Computed values

| Compound | Space group | System | expt. | Functional | Remark | Result |
|---|---|---|---|---|---|---|
| trigonal SrCa2F6 | No. 162 | +0.8% equibiaxial strain in (0001) | - | HISS | - | minimum optical phonon frequency ω_min at the Γ point (imaginary modes negative) 80.70 cm^-1 |
| tetragonal Hf2NbCN2 | No. 107 | - | - | PBEsol | - | formation energy from the elements -1.40 eV atom⁻¹ |
| monoclinic Cs2ScAlTe4 | No. 5 | +3% equibiaxial strain in (001) | - | MACE-MPA-0 (machine-learned potential) | - | energy relative to the unstrained structure 3.718 meV atom⁻¹; direction-averaged in-plane stress σ_ip (positive for tension) 0.412 GPa |
| stannite-type Cu2HgSnTe4 | - | +2.25% (001) biaxial strain, out-of-plane dimension fixed | - | r²SCAN0 | - | calculated direct band gap 1.138 eV; energy relative to the unstrained structure 10.14 meV atom⁻¹; direction-averaged in-plane stress σ_ip (positive for tension) 2.262 GPa |
| cubic Fr2NaGaF6 | No. 225 | - | - | r²SCAN+D3(BJ)-ATM | - | calculated E_gap 6.62 eV |
| tetragonal MgZrZn | No. 129 | +1.2% equibiaxial strain in (001) | - | PBEsol | - | minimum optical phonon frequency ω_min at the Γ point (imaginary modes negative) 71.79 cm^-1 |
| monoclinic Rb2H2S | No. 15 | - | - | G0W0+BSE | - | binding energy E_bind of the lowest momentum-direct exciton 0.906 eV; E_opt (first bright exciton) 4.729 eV; n at 589 nm including e–h interaction 1.902 |
| tetragonal BaBe2Sb2 | No. 139 | - | - | HSE06 | doubtful | calculated E_gap 0.21 eV |
| tetragonal BeCdSi2As4 | No. 82 | -2.25% [001] uniaxial strain | - | PET-OMAD-S (machine-learned potential) | - | average volume per atom 21.0 Å3/atom |
| orthorhombic Ta2Se5 | No. 65 | - | - | HISS | - | calculated E_gap 0.00 eV |
| β-lithium aluminide | - | +2.25% equibiaxial strain in (110) | - | r²SCAN+D3(BJ)-ATM | doubtful: the differences between the cells may be largely numerical noise or rounding | mean ρ_0 × λ over crystal directions 40.43 10⁻¹⁶ Ω m² |
| monoclinic Sr2BiNbO6 | No. 12 | - | - | MACE-MPA-0 (machine-learned potential) | - | minimum optical phonon frequency ω_min at the Γ point (imaginary modes negative) -51.15 cm^-1 |
| cubic HfVF6 | No. 225 | - | - | MACE-MPA-0 (machine-learned potential) | without LO-TO splitting | maximum zone-center phonon frequency (no LO-TO splitting) 649 cm^-1 |
| cubic Al3BN4 | No. 215 | pressurized to 6 GPa | - | PBEsol | - | average volume per atom 9.0 Å3/atom |
| Pb2Sb2O4BrCl | Amm2 | - | - | PBEsol | - | average volume per atom 18.9 Å3/atom |
| rhombohedral GaAlB2N4 | No. 160 | - | - | mBEEF | - | directional harmonic mean hole mass ⟨1/m_h*⟩⁻¹ 0.626 m_0 |
| tetragonal V4PtZn | No. 123 | - | - | LDA | - | calculated E_gap 0.00 eV |
| Hf3TaC4 | I4/mmm | - | - | PET-OMat-S (machine-learned potential) | - | elastic modulus C44 165.0 GPa; Hill-averaged Poisson ratio 0.205; polycrystalline longitudinal elastic wave velocity v_l 6.178 km s⁻¹; speed of sound (shear waves, polycrystal) 3.761 km s⁻¹; Debye temperature from elastic constants 538.1 K |
| K2SnGeTe4 | Fmm2 | - | - | MACE-MPA-0 (machine-learned potential) | - | formation energy from the elements -0.46 eV atom⁻¹ |
| K2AuH | R-3m | - | - | r2SCAN | - | directional harmonic mean hole mass ⟨1/m_h*⟩⁻¹ 1.792 m_0 |
| rhombohedral Ga2PSb | No. 160 | -2.4% equibiaxial strain in (0001) | - | r2SCAN | - | energy relative to the unstrained structure 13.66 meV atom⁻¹; direction-averaged in-plane stress σ_ip (positive for tension) -3.898 GPa |
| cubic NbIrSi | No. 216 | - | - | r2SCAN | - | density 10.03 g/cm3; mean nearest-neighbour distance 2.564 Å; unit cell dimension a 5.920 Å; mean Ir-site bond distance (CN = 8) 2.564 Å |
| orthorhombic ScAgSiSn | No. 47 | - | - | LAK | - | average volume per atom 20.0 Å3/atom |
| orthorhombic Pd3In | No. 25 | in the Pd3Ag lattice | - | r2SCAN | - | calculated E_gap 0.00 eV |
| ZrV4Hf | F-43m | - | - | PBEsol | - | average volume per atom 15.8 Å3/atom |
| rhombohedral Ga4AlAsSb4 | No. 160 | - | - | SevenNet-0 (machine-learned potential) | - | average volume per atom 28.8 Å3/atom |
| tetragonal MgCdO2 | No. 122 | - | - | MACE-MPA-0 (machine-learned potential) | - | VRH shear modulus G 31.49 GPa; E_Hill 85.20 GPa; elastic modulus C11 123.1 GPa; elastic modulus C12 87.40 GPa; elastic modulus C13 85.32 GPa; elastic modulus C33 109.4 GPa |
| CuInAl2Ga2O8 | Imm2 | - | - | r2SCAN | - | density 5.726 g/cm3; mean nearest-neighbour distance 1.940 Å; unit cell dimension a 5.798 Å; cell parameter along the b axis 6.008 Å; lattice constant c 8.321 Å; mean Al–neighbor distance (6 nearest neighbors) 1.923 Å |
| rhombohedral Ga2AlBAs4 | No. 160 | - | - | r²SCAN+SOC | doubtful: the gap is so narrow that the bands may be inverted | electron effective mass 0.10 m_0 |
| tetragonal CsMg4Sb3 | No. 123 | pressurized to 2 GPa | - | HSE06 | - | unit cell dimension a 4.651 Å; lattice constant c 11.09 Å; density 4.122 g/cm3; mean nearest-neighbour distance 2.955 Å; mean Cs-site bond distance (CN = 20) 4.277 Å |
| cubic NbCo2Cu | No. 225 | +0.75% equibiaxial strain in (001) | - | HSE06 | - | calculated E_gap 0.00 eV |
| gallium nitride | - | -2.4% [1-100] uniaxial strain | unstrained GaN (hexagonal, P63mc): a = 3.19, c = 5.19 Å; unstrained GaN (wurtzite, P63mc): density = 6.15 g/cm³ (300 K) | r2SCAN | - | unit cell dimension a 3.139 Å; lattice constant c 5.211 Å; density 6.155 g/cm3; mean nearest-neighbour distance 1.934 Å; shortest bond length from N to its first coordination sphere 1.934 Å; d_max from N to its first coordination shell 1.954 Å |